Computed values

ωB97M(2) with measured sublimation enthalpies and rev-vdW-DF2's formation energy of the solid predicts that the reaction 3 Rh(Me-amd)(CO)2(g) + 8 SiH3Cl(g) → Rh3Si4(s) + 3 CH3NCCH2(g) + 4 SiCl2(g) + 3 HCN(g) + 6 CO(g) + 33/2 H2(g) (Me-amd: N,N'-dimethylacetamidinate) (remark: the same calculation in ωB97M-V missed its lab check) has a ΔHr at 298 K of 11.06 eV.

r2SCAN-D4//PBE0-D3(BJ) predicts that the gas-phase reaction SeH(OiPr) → SeH2 + Me2CO (remark: not checked against measurements) has a reaction enthalpy at 298 K of -56.6 kJ mol⁻¹.

RPBE//rev-vdW-DF2 predicts that the reaction SiF4* → SiF3* + F* on Si-terminated PtSi(011) (axes b < a < c) (remark: not checked against measurements) has a reaction energy at infinite separation of the adsorbed species of -1.05 eV.

DFT (r2SCAN) predicts that vacancy-assisted diffusion of substitutional W on Ni sites in B31 NiSi (path: the lowest for long-range travel along one line) (remark: not checked against measurements) has a migration energy of 2.18 eV.

HSE06 on r2SCAN geometries predicts that an O atom (bonded to 1 In, 1 Ga and 1 Zn; 3.23 Å from the defect) at an O vacancy (charge 0; the missing O was bonded to 1 In, 1 Ga and 1 Zn; nearest metals Ga at 1.4 Å, In at 1.8 Å, Zn at 2.4 Å, Zn at 3.2 Å and Zn at 3.3 Å) in amorphous mixed oxide of indium, gallium and zinc in the atomic proportions 1:1:2 (remark: such values missed their lab check; a learned potential made the glass) has a ¹⁷O quadrupolar coupling constant C_Q of 5.70 MHz.

DFT (r2SCAN) predicts that a Ga atom (bonded to 4 O; 3.44 Å from the defect) at interstitial H (charge -1; as a hydroxyl; nearest metals In at 2.6 Å, In at 2.7 Å, Ga at 2.8 Å, In at 2.8 Å and In at 3.0 Å) in a-In-Ga-O (cation ratio In:Ga = 1:1) (remark: such values missed their lab check; a learned potential made the glass; the structure isn't a minimum in HSE06; metals trap two of the electrons, and in HSE06 such forms are almost never as stable as charge +1; includes a lasting rearrangement of the glass) has a ⁷¹Ga quadrupolar coupling constant C_Q of 19.9 MHz and an asymmetry parameter η of the electric field gradient tensor of 0.68.

HSE06 at r2SCAN's lattice predicts that a Si self-interstitial (Siᵢ) in β-Si₃N₄ (P6₃/m) (charge -1, Cs symmetry) has a Si–N bond length at the defect of 2.085 Å.

DFT (r2SCAN) predicts that an O atom (bonded to 2 In and 1 Ga; 3.36 Å from the defect) at interstitial H (charge -1; as H on metal; nearest metals In at 2.0 Å, Ga at 2.1 Å, In at 2.2 Å, Ga at 2.6 Å and Ga at 3.0 Å) in amorphous In-Ga-Zn oxide (In:Ga:Zn = 2:2:1) (remark: such values missed their lab check; a learned potential made the glass; usually not the lowest form at this charge) has a ¹⁷O quadrupolar coupling constant C_Q of 4.47 MHz and an asymmetry parameter η of the electric field gradient tensor of 0.67.

DFT (PBEsol) predicts that polar orthorhombic (Pca21) HfO2 with Sc on 12.5% of the cation sites and compensating vacancies on 3.12% of the O sites ((001) film at +2% biaxial strain, one quasi-random Hf28Sc4O62 cell, single domain, axis 1 the long one and 3 along the polarization as counted from fluorite) (remark: not checked against measurements) has a stress-form piezoelectric constant (e33) of -1.37 C m⁻², a stress-form piezoelectric constant (e31) of -2.13 C m⁻², a stress-form piezoelectric constant (e32) of -1.32 C m⁻², a stress-form piezoelectric constant (e15) of -0.29 C m⁻² and a stress-form piezoelectric constant (e24) of 0.46 C m⁻².

ωB97M-V//PBE0-D3(BJ) gives the gas-phase reaction SnH3Cl → SnH2Cl + H a ΔH_diss(298 K) of the bond of 310.4 kJ mol⁻¹, a reaction Gibbs free energy at 298 K and 1 bar of 273 kJ mol⁻¹, a reaction Gibbs free energy at 500 K and 1 bar of 247 kJ mol⁻¹ and a reaction Gibbs free energy at 700 K and 1 bar of 221 kJ mol⁻¹.

ωB97M-V//ωB97X-D3(BJ) predicts that the gas-phase dissociation P(CF3)2⁻ → P(CF3)⁻ + CF3 (remark: not checked against measurements) has a fragmentation energy at 0 K of 3.84 eV.

scalar-relativistic LDA predicts that a free pair of neutral titanium and lead atoms (lowest electronic state found, spin-unrestricted) (remark: unlike r2SCAN's) has a Nα − Nβ at R = 1.8 Å of 0.00, a Nα − Nβ at R = 2 Å of 0.00 and a Nα − Nβ at R = 2.2 Å of 0.00.

HSE06-D3//r2SCAN+rVV10 gives the SiH₄/amorphous SiO₂ adsorption system, dried surface with strained, exposed silicon and 1.4 free OH per nm² (coverage 0.69 per nm², intact) (remark: the same calculation in r2SCAN+rVV10 missed its lab check; one small patch, and a learned potential made the glass; the surface is metastable, as it has a lower form; at best metastable, as a reacted form is lower in r2SCAN+rVV10) an adsorption energy (negative if bound) of -0.33 eV.

harmonic transition-state theory on rev-vdW-DF2 predicts that the reaction Co(tmeda)* → Co* + tmeda* on Co(0001) (tmeda: tetramethylethylenediamine) (remark: this method missed its lab check on barriers) has a log10(k1/s⁻¹), forward step, T = 200 °C of -2.1, a log10(k1/s⁻¹), forward step, T = 300 °C of 0.5, a log10(k1/s⁻¹), forward step, T = 400 °C of 2.4 and a log10(k_rev/s⁻¹) at 300 °C, per site at unit coverages of 8.1.

r2SCAN with HSE06 band edges predicts that a Ge substitutional (Ge_C) in cubic diamond (C) has an only stable charge state of 0.00 e.

r2SCAN+rVV10 gives HfI₄ adsorbed on the hydroxylated monoclinic ZrO₂ (1̄11) surface (4.5 bridging OH/nm²) (coverage 0.75 per nm², intact) (remark: a bond of the surface opens) an E_def,surf of 2.21 eV, an adsorbate deformation energy of 2.14 eV, an adsorbate-surface interaction energy E_int at the adsorbed geometry of -7.65 eV, a nonlocal vdW term of the adsorption energy of -0.76 eV, a change in zero-point energy upon adsorption of 0.02 eV and a highest adsorbate harmonic frequency of 169 cm^-1.

r2SCAN+rVV10 predicts that polar orthorhombic (Pca21) Hf0.5Zr0.5O2 with Sc on 6.25% of the cation sites and F on 3.12% of the anion sites (stress-free, one quasi-random Hf15Zr15Sc2O62F2 cell, single domain, axis 1 the long one and 3 along the polarization as counted from fluorite) has a frozen-ion piezoelectric stress coefficient e33 of 0.61 C m⁻², an internal-strain term of e33 of -2.00 C m⁻² and a clamped-ion elastic stiffness constant c33 of 431 GPa.

HSE06 ΔSCF on r2SCAN+rVV10 geometries predicts that a Si atom (bonded to 4 O, and to O of the surface) of intact adsorbed Si(OEt)4 on clean amorphous InGaZnO₄ (coverage 0.86 per nm²) (remark: not checked against measurements; one small patch, and a learned potential made the glass; at best metastable, as a reacted form is lower) has a core-level Si 2p3/2 binding-energy shift (relative to Si bonded to 4 O in gaseous Si(OEt)4) of 0.76 eV.

HISS gives Ti in an interstitial position (Tiᵢ) in monoclinic HfO₂ (net spin 1 μB at charge +3 and 0 μB at charge +2) (remark: the spin is unsure; a lower electronic state was found; such values missed their lab check) an energy released on relaxing charge state +3 from the equilibrium geometry of charge state +2 to its own of 1.04 eV, a mean number of phonons emitted (Huang–Rhys factor) on relaxing in charge state +3 from the charge +2 geometry of 29, an effective vibrational energy ħΩ of the charge +3 state along the +3/+2 configuration coordinate of 29 meV, an energy released on relaxing charge state +2 from the equilibrium geometry of charge state +3 to its own of 1.08 eV, a mean number of phonons emitted (Huang–Rhys factor) on relaxing in charge state +2 from the charge +3 geometry of 31 and an effective vibrational energy ħΩ of the charge +2 state along the +3/+2 configuration coordinate of 29 meV.

HSE06 on r2SCAN geometries predicts that an O atom (bonded to 3 Ga; 3.74 Å from the defect) at interstitial H (charge -1; as a hydroxyl; nearest metals Ga at 2.3 Å, Zn at 2.8 Å, Ga at 3.0 Å, Ga at 3.1 Å and Ga at 3.1 Å) in amorphous Ga-Zn oxide (Ga:Zn = 5:1) (remark: such values missed their lab check; a learned potential made the glass; metals trap two of the electrons, and in HSE06 such forms are almost never as stable as charge +1) has a ¹⁷O quadrupolar coupling constant C_Q of 7.03 MHz.

PBEsol ΔSCF on r2SCAN+rVV10 geometries predicts that a surface O atom (bonded to 2 Ti; 1.2 Å below the surface's top heavy atom; one of 3 alike) of chlorinated rutile TiO2(110), with 2.6 terminal Cl and 2.6 bridging Cl per nm² (remark: its lab check passed, but had no case like this) has an O 1s binding energy (referenced to the vacuum level, calibrated to one measured line) of 536.32 eV and an EB(O 1s) − EB(substrate O 1s) of -0.21 eV.

RPBE//rev-vdW-DF2 gives the Al(CH₂CHCH₂)I₂ adsorbate on the Al/Rh-terminated RhAl(110) facet (remark: the same calculation in rev-vdW-DF2 missed its lab check on binding energies; some starts fell apart, so it may be short-lived) a Gibbs adsorption energy within the harmonic approximation at 200 °C and 10 Pa of -0.29 eV, a Gibbs adsorption energy within the harmonic approximation at 300 °C and 10 Pa of 0.02 eV and a Gibbs adsorption energy within the harmonic approximation at 400 °C and 10 Pa of 0.32 eV.

ωB97M-V/SMD//B3LYP-D4 predicts that the aqueous cleavage of the Ge-H bond of Ge(GeH3)2F-H (a cluster model of germanium) by F⁻ (3 further explicit waters, etchant at 1 mol/L, associative path) (remark: this method missed its lab check) has a free energy of the pre-reaction complex with respect to the isolated reactants at 25 °C of 32.0 kJ mol⁻¹, a ΔG(separated reactants → intermediate adduct) at 25 °C of 21.3 kJ mol⁻¹ and a ΔG(separated reactants → TS2) for Ge–H bond cleavage with transfer of H at 25 °C of 159.4 kJ mol⁻¹.

optB88-vdW//rev-vdW-DF2 predicts that ScCl2 adsorbed on Al/Sc-terminated Al3Sc(111) (remark: the same calculation in rev-vdW-DF2 missed its lab check) has an energy of formation from Sc(s), HCl(g) and H₂(g) of -5.08 eV.